Simulation summary

- WOF4 adsorbed on Si-terminated tetragonal WSi2(112): rev-vdW-DF2 shortest W–Si bond length between adsorbate and surface 3.07 Å, largest W-F bond length inside the adsorbate 1.88 Å, adsorbate W–O bond length 1.70 Å
- clean Si(001)-(2×1) apart from the reaction site, reaction GeH3* → GeH2* + H* (decomposition of an adsorbed fragment; the group's H moves to a surface Si atom that is three or more bonds from its site, and its Ge atom bonds to a surface Si atom that is two bonds from its site) at the two atoms of one dimer (Si-GeH3 and Si-H), periodic surface cell, 2.36 nm²: r2SCAN+rVV10 (remark: not checked against measurements; the path was followed in a higher electronic state) ΔE_rxn -0.83 eV
- tetragonal (P42/nmc) phase of Hf0.5Zr0.5O2 doped with La on 18.8% of cation sites, with 4.69% of the O sites vacant for charge compensation, fully relaxed Hf13Zr13La6O61 supercell, one special quasi-random structure: DFT-LDA (remark: not checked against measurements; the tetragonal cell is distorted, and is tetragonal only on average; nearer to cubic than to tetragonal) tr(ε∞)/3 5.24
- amorphous Al2O3 with 7.2 F per nm², surface Al atom (bonded to F and 4 O, and to P of the adsorbate; 1.8 Å below the adsorbate-free surface's top heavy atom) beside intact adsorbed PH3, coverage 0.90 per nm²: r2SCAN ΔSCF on r2SCAN+rVV10 geometries (remark: its lab check passed, but had no case like this; one small patch, and a learned potential made the glass; the surface is metastable, as it has a lower form; its calibration, in a metal, may not carry over) binding energy Eb of the aluminum 2p3/2 level with respect to the vacuum level of the surface without adsorbates (calibrated to one measured line) 81.72 eV